Q: What does DFT-PBEsol give for CaMg5Se6 (C2/m, monoclinic) (remark: without LO-TO splitting)?
A: The highest zone-center phonon is 314 cm-1.